sillenite-type Bi₁₂TiO₂₀ by r2SCAN+rVV10 → E_f -1.55 eV atom⁻¹
intermetallic Dy₃Ag₃Bi₄ (I-43d, no. 220) by r2SCAN → E_f -0.54 eV atom⁻¹
Ag₁₆Cu₈PtP₇Se₃₂ (P1, no. 1) by r2SCAN → E_f -0.15 eV atom⁻¹
HfZr3N (Pmn21) by r2SCAN → E_f -0.82 eV atom⁻¹
intermetallic WPt₈ (I4/mmm, no. 139) by r2SCAN → E_f -0.21 eV atom⁻¹
FeNb3Se6 (P6322) by r2SCAN → E_f -0.93 eV atom⁻¹
BeP2 (C2/c) by HSE06 → E_f -0.41 eV atom⁻¹
Ca₂AlO₃Br (P4/nmm, no. 129) by r2SCAN → E_f -3.09 eV atom⁻¹
HgPo (Fm-3m, no. 225) by r2SCAN → E_f 0.02 eV atom⁻¹
YB₃O₆ (C2/c, no. 15) by r2SCAN+rVV10 → E_f -3.01 eV atom⁻¹
In7VAs8S32 (I-4) by r2SCAN+rVV10 → E_f -0.32 eV atom⁻¹
ZnAlAsS (R3m, no. 160) by r2SCAN+rVV10 → E_f -0.79 eV atom⁻¹
VP₂O₇ (P2₁, no. 4) by r2SCAN+U → E_f -2.46 eV atom⁻¹
Hf₄BN₂ (Cmcm, no. 63) by r2SCAN+rVV10 → E_f -1.39 eV atom⁻¹
rock-salt TiC (Fm-3m, no. 225) by PBEsol → E_f -0.91 eV atom⁻¹; vs experiment: formation enthalpy -183.4 kJ/mol, or -0.9504 eV/atom (298 K)
mercury cadmium selenide (Hg₃CdSe₄) (I-42m, no. 121) by r2SCAN+rVV10 → E_f -0.35 eV atom⁻¹
In₂₄V₇AsO₅₆ (Fmm2, no. 42) by r2SCAN → E_f -1.98 eV atom⁻¹
In₁₇Mo₃AsO₃₆ (P1, no. 1) by HSE06 → E_f -1.62 eV atom⁻¹
SrAl4 (I4/mmm) by r2SCAN → E_f -0.26 eV atom⁻¹
LuMoO4 (P-1), no spin by r2SCAN → E_f -2.83 eV atom⁻¹
Mn7As10O18Cl8 (P-1) by r2SCAN+U+rVV10 → E_f -1.53 eV atom⁻¹
barium tin oxide (BaSnO₃) (C2/c, no. 15) by r2SCAN → E_f -2.24 eV atom⁻¹
Ge3SiTe4 (Pmn21) by r2SCAN+rVV10 → E_f 0.04 eV atom⁻¹
Ga4SnSb2Se (I-42m) by r2SCAN+rVV10 → E_f -0.22 eV atom⁻¹
intermetallic Nb₅Ir (Cmmm, no. 65) by r2SCAN → E_f -0.30 eV atom⁻¹
barium palladium oxide (BaPd₂O₄) (I4₁/a, no. 88) by r2SCAN → E_f -1.28 eV atom⁻¹
silver zinc tin telluride (Ag₂ZnSnTe₄) (I-4, no. 82) by HSE06+D3 → E_f -0.23 eV atom⁻¹
Sc4As3Se (Cmmm) by r2SCAN+rVV10 → E_f -1.72 eV atom⁻¹
NbTeSe (P2₁/m, no. 11) by r2SCAN+D4 → E_f -0.73 eV atom⁻¹
K2Ca2Si2O7 (P-31m) by r2SCAN → E_f -2.96 eV atom⁻¹
HgCdTeSe (R3m, no. 160) by r2SCAN+rVV10 → E_f -0.40 eV atom⁻¹
niobium selenide (Nb₃Se₄) (P6₃/m, no. 176) by r2SCAN → E_f -1.03 eV atom⁻¹